Formula & Space group & Functional & Result \\
\hline
K2MgO2 & Ibam & r2SCAN & absolute value of the nuclear quadrupole coupling constant of magnesium 9.42 MHz; highest zero-field quadrupole resonance frequency of the Mg nuclei 2.75 MHz; Vzz at the O nucleus -1.48 ×10²¹ V/m²; quadrupole asymmetry parameter for oxygen 0.59; absolute value of the nuclear quadrupole coupling constant of oxygen 0.918 MHz; highest zero-field quadrupole resonance frequency of the O nuclei 0.260 MHz \\
AlO8RuSr4 & Cmmm & r2SCAN & absolute value of the nuclear quadrupole coupling constant of ruthenium 19.3 MHz; highest zero-field quadrupole resonance frequency of the Ru nuclei 5.77 MHz \\
Ba2SrSn2As4 & C2/m & r2SCAN+rVV10 & absolute value of the nuclear quadrupole coupling constant of strontium 13.9 MHz; highest zero-field quadrupole resonance frequency of the Sr nuclei 2.26 MHz; Vzz at the Sn nucleus -18.1 ×10²¹ V/m²; quadrupole asymmetry parameter for tin 0.53 \\
Ag2AsKSSe3 & Cm & r2SCAN+rVV10 & absolute value of the nuclear quadrupole coupling constant of sulfur 32.1 MHz; highest zero-field quadrupole resonance frequency of the S nuclei 16.7 MHz \\
As2MnO7Zn & P2_1/c & r2SCAN+U & absolute value of the nuclear quadrupole coupling constant of manganese 43.5 MHz; highest zero-field quadrupole resonance frequency of the Mn nuclei 13.0 MHz \\
CsO6TaW & Imma & r2SCAN & absolute value of the nuclear quadrupole coupling constant of tantalum 1164 MHz; highest zero-field quadrupole resonance frequency of the Ta nuclei 243 MHz; Vzz at the W nucleus 14.5 ×10²¹ V/m²; quadrupole asymmetry parameter for tungsten 0.53 \\
NiPtSb & P21/m & r2SCAN & absolute value of the nuclear quadrupole coupling constant of antimony 73.4 MHz; highest zero-field quadrupole resonance frequency of the Sb nuclei 21.0 MHz \\
GaNaSe4Zn2 & I-42m & r2SCAN+rVV10 & absolute value of the nuclear quadrupole coupling constant of zinc 7.03 MHz; highest zero-field quadrupole resonance frequency of the Zn nuclei 2.11 MHz; Vzz at the Ga nucleus -1.65 ×10²¹ V/m²; quadrupole asymmetry parameter for gallium 0.00; absolute value of the nuclear quadrupole coupling constant of gallium 6.84 MHz; highest zero-field quadrupole resonance frequency of the Ga nuclei 3.42 MHz \\
Bi2CmO4At & P4/mmm & r2SCAN & absolute value of the nuclear quadrupole coupling constant of oxygen 4.37 MHz; highest zero-field quadrupole resonance frequency of the O nuclei 1.20 MHz; Vzz at the At nucleus 26.8 ×10²¹ V/m²; quadrupole asymmetry parameter for astatine 0.00 \\
CuF5Na2 & Imm2 & r2SCAN & absolute value of the nuclear quadrupole coupling constant of copper 45.2 MHz; highest zero-field quadrupole resonance frequency of the Cu nuclei 23.1 MHz \\
AsCuSc2 & P2_1/m & r2SCAN & absolute value of the nuclear quadrupole coupling constant of arsenic 12.4 MHz; highest zero-field quadrupole resonance frequency of the As nuclei 6.34 MHz \\
TiPt2Cu & Pmmn & r2SCAN & absolute value of the nuclear quadrupole coupling constant of copper 16.7 MHz; highest zero-field quadrupole resonance frequency of the Cu nuclei 8.38 MHz \\